Calculated properties

1. amorphous Ga-Zn oxide (Ga:Zn = 1:5), Zn atom (bonded to 3 O; 3.48 Å from the defect) at an O vacancy (charge +2; the missing O was bonded to 2 Ga and 1 Zn; nearest metals Ga at 2.1 Å, Zn at 2.6 Å, Zn at 3.0 Å, Ga at 3.3 Å and Zn at 3.4 Å): LAK on r2SCAN geometries (remark: such values missed their lab check; a learned potential made the glass; the sign means little, as η is near 1) quadrupole coupling C_Q of ⁶⁷Zn 40.1 MHz
2. amorphous indium gallium zinc oxide with an atomic ratio of In:Ga:Zn = 2:1:3, Zn atom (bonded to 4 O at 1.97 to 2.05 Å), undefected host, quenched structure no. 5: r2SCAN with semicore states (remark: such values missed their lab check; a learned potential made the glass) quadrupole coupling C_Q of ⁶⁷Zn -11.6 MHz
3. amorphous In-Zn-O with In:Zn = 1:2, Zn atom (bonded to 4 O at 1.94 to 2.01 Å) (the lower in coupling of 2 such), undefected host, quenched structure no. 7: r2SCAN with semicore states (remark: such values missed their lab check; a learned potential made the glass) quadrupole coupling C_Q of ⁶⁷Zn -15.6 MHz
4. amorphous Ga-Zn-O with Ga:Zn = 1:2, Zn atom (bonded to 4 O at 1.93 to 2.13 Å), undefected host, quenched structure no. 4: r2SCAN with semicore states (remark: such values missed their lab check; a learned potential made the glass) quadrupole coupling C_Q of ⁶⁷Zn 17.0 MHz
5. amorphous In-Zn-O with In:Zn = 1:5, Zn atom (bonded to 5 O; 3.49 Å from the defect) at an O vacancy (charge +2; the missing O was bonded to 2 In and 2 Zn; nearest metals In at 2.2 Å, Zn at 2.2 Å, In at 2.4 Å, Zn at 2.5 Å and Zn at 3.2 Å): LAK on r2SCAN geometries (remark: such values missed their lab check; a learned potential made the glass; the structure isn't a minimum in HSE06) quadrupole coupling C_Q of ⁶⁷Zn 30.5 MHz
6. amorphous indium gallium zinc oxide with an atomic ratio of In:Ga:Zn = 1:3:6, Zn atom (bonded to 4 O; 3.92 Å from the defect) at an O vacancy with one H 4.2 Å away (charge -1; as H on metal; the missing O was bonded to 1 Ga and 3 Zn; the metals nearest to the vacant site are Zn at 1.4 Å, Zn at 1.4 Å, Zn at 1.6 Å, Zn at 3.4 Å and Zn at 3.4 Å): HSE06 on r2SCAN geometries (remark: such values missed their lab check; a learned potential made the glass; metals trap two of the electrons, and in HSE06 such forms are almost never as stable as charge +1) quadrupole coupling C_Q of ⁶⁷Zn -19.6 MHz
7. amorphous In-Zn-O with In:Zn = 1:3, Zn atom (bonded to 4 O at 1.94 to 2.10 Å) (the lower in coupling of 2 such), undefected host, quenched structure no. 5: LAK on r2SCAN geometries (remark: such values missed their lab check; a learned potential made the glass; the sign means little, as η is near 1) quadrupole coupling C_Q of ⁶⁷Zn 21.0 MHz
8. low-density amorphous InGaZnO4 (5.53 g/cm³), Zn atom (neighbours O at 1.91, 1.96 and 2.17 Å; H at 1.59 Å; nearest metal In at 2.96 Å; 1.59 Å from the defect) at two interstitial H from a split H2 (charge 0; as one H on metal and a hydroxyl; the metals nearest to either H are Zn at 1.6 Å, Ga at 2.4 Å, Zn at 2.5 Å, Ga at 2.6 Å and Zn at 2.7 Å): HSE06 on r2SCAN geometries (remark: such values missed their lab check; a learned potential made the glass) quadrupole coupling C_Q of ⁶⁷Zn 37.7 MHz, field-gradient asymmetry η 0.45